Simulation summary

According to r2SCAN, MnGa2Si3 (P21/c) has a theoretical density of 5.38 g/cm³, a formation energy with respect to competing phases of 135 meV/atom, an E_coh of 3.80 eV per atom and a DOS at E_F of 0.21 per eV per atom.

At the r²SCAN+U level, lithium manganese dioxide (P2_1/c) shows a theoretical density of 4.25 g/cm³. In experiments on LiMnO2 (orthorhombic, Pmmn), the density is 4.2 g/cm³.

At the r²SCAN+U level, CaFeO2 (R-3m) shows a theoretical density of 4.52 g/cm³ and a formation energy with respect to competing phases of 49 meV/atom.

According to r2SCAN, barium sulphate (P6_222) has a theoretical density of 3.32 g/cm³, a formation energy with respect to competing phases of 60 meV/atom and an E_coh of 5.09 eV per atom. In the lab, BaSO4 (Pnma) shows a cohesive energy of 2929 kJ/mol (298.15 K, enthalpy of atomisation at 298 K). In the lab, BaSO4 (orthorhombic, Pnma) shows a density of 4.5 g/cm³ (298 K).

According to r2SCAN, Ti4C (C2/m) has a theoretical density of 4.56 g/cm³, a formation energy with respect to competing phases of 22 meV/atom, an E_coh of 5.70 eV per atom and a DOS at E_F of 0.52 per eV per atom.

According to r2SCAN, Ba2Ag(PO4)2 (C2/m) has a theoretical density of 4.38 g/cm³, a formation energy with respect to competing phases of -6 meV/atom and an E_coh of 5.39 eV per atom.

According to r2SCAN, MoFe2 (Fd-3m) has a theoretical density of 8.85 g/cm³, an E_coh of 4.84 eV per atom and a DOS at E_F of 1.004 per eV per atom.

At the r²SCAN+rVV10 level, AgNiPS4 (P21/m) shows a theoretical density of 4.07 g/cm³ and an E_coh of 3.67 eV per atom.

According to r²SCAN+rVV10, MoPt3P5 (Pca2_1) has a theoretical density of 9.94 g/cm³, a formation energy with respect to competing phases of 128 meV/atom and a DOS at E_F of 0.18 per eV per atom.

According to r²SCAN+rVV10, ScMg3TiSb4 (P3) has a theoretical density of 4.71 g/cm³, a formation energy with respect to competing phases of 60 meV/atom, an E_coh of 3.46 eV per atom and a DOS at E_F of 0.20 per eV per atom.

At the r2SCAN level, Be2B6O11 (P-1) shows a theoretical density of 3.18 g/cm³ and an E_coh of 6.63 eV per atom.

According to r2SCAN, BaZnSb2 (I4/mmm) has a theoretical density of 6.11 g/cm³, an E_coh of 2.89 eV per atom and a DOS at E_F of 0.129 per eV per atom. As measured, it has a density of 6.12 g/cm³ (SrZnBi2 type, single crystal, X-ray density, X-ray diffraction).

At the r2SCAN level, Cu3GeO5 (Pmma) shows a theoretical density of 5.07 g/cm³, a formation energy with respect to competing phases of 79 meV/atom and an E_coh of 4.35 eV per atom.

According to r²SCAN+rVV10, AgAuO·H2O (P2_1) has a theoretical density of 8.08 g/cm³, a formation energy with respect to competing phases of 47 meV/atom, an E_coh of 3.47 eV per atom and a DOS at E_F of 0.02 per eV per atom.

At the r2SCAN level, Ba2GeO3 (P-3) shows a theoretical density of 5.58 g/cm³, a formation energy with respect to competing phases of 57 meV/atom and an E_coh of 5.22 eV per atom.

At the r²SCAN+U+rVV10 level, CuCrF7 (C2/m) shows a theoretical density of 3.96 g/cm³.